First-principles data

BaCd11 (I41/amd), silver atom occupying a cadmium lattice site (AgCd) (site 2 of 3), 1/22 substitution
functional: SevenNet-0 (machine-learned potential)
substitution energy E_sub: 0.03 eV

Hf4NbC5 (I4/mmm)
functional: DFT (r2SCAN)
density of states within about 0.2 eV of the Fermi energy: 0.187 states/eV per atom

SiTe2, In substituting for Si in a sheet, 25% In
functional: DFT (PBE)
distance between the outermost atomic planes: 3.365 Å
mean dopant-site bond length (CN = 6): 2.918 Å
relative change in area per atom: 3.739 %

(11-20)-oriented Y2Ni2BiSb surface (R3m), film thickness 8.9 Å
functional: DFT-LDA
CBM depth below vacuum: 3.38 eV

(10-10)-oriented w-boron nitride surface (P63mc), film thickness 4.4 Å
functional: DFT (PBEsol)
E_surf: 0.26 J/m2

PbTi2SnO6 (P4mm), fluorine atom occupying an oxygen lattice site (FO) (1-fold site), doped with 8.33% fluorine
functional: DFT (r2SCAN)
cell parameter a: 5.511 Å
unit-cell edge length c: 4.306 Å
mean distance between the dopant and the closest atom: 1.991 Å
relative change in volume per atom: -1.650 %

Ta3NbC4 (I4/mmm), neutral carbon vacancy defect (VC) (next to 1 Nb and 5 Ta), 32-atom supercell, referenced to the pure elements
functional: DFT (r2SCAN)
remark: doubtful
E_form: 0.79 eV

(110)-oriented PbSnTe2 surface (P4/mmm), film thickness 6.4 Å
functional: LAK
CBM depth below vacuum: 3.17 eV

(100)-oriented Mn2Fe2Co surface (C2/m), film thickness 5.7 Å
functional: RPBE
density of states within about 0.2 eV of the Fermi energy: 1.231 states/eV per atom
degree of spin polarisation around EF: -0.62 %
largest on-site spin moment: 3.422 μB

(010)-oriented GaAlAs2 surface (Cm), film thickness 8.0 Å
functional: DFT (PBEsol)
VBM depth below vacuum: 5.39 eV

(010)-oriented Na3Ag2Cl5 surface (Immm), film thickness 11.0 Å
functional: DFT (r2SCAN)
theoretical band gap: 2.78 eV

double perovskite Ba2ZnMoO6, neutral molybdenum vacancy defect (VMo), cell size N_atoms = 40
functional: DFT-LDA
net spin magnetisation per cell: 1.997 μB
largest on-site spin moment: 0.219 μB

Zn2SeTe (P3m1)
functional: WC
orientationally averaged effective hole mass (harmonic average): 0.216 m₀

TiCrTa2O8 (Imm2)
functional: hybrid DFT (HSE06)
largest on-site spin moment: 2.491 μB

(010)-oriented Ni2GeSi surface (Pmn21), film thickness 10.5 Å
functional: DFT (PBEsol)
mean NN distance: 2.306 Å
geometric slab thickness excluding atomic radii: 9.697 Å
shortest interatomic distance: 2.248 Å

1T-hafnium diselenide (P-3m1), nanosheet, N = 2 layers
functional: PET-OMat-S+D3(BJ) (machine-learned potential)
cleavage energy: 0.44 J/m2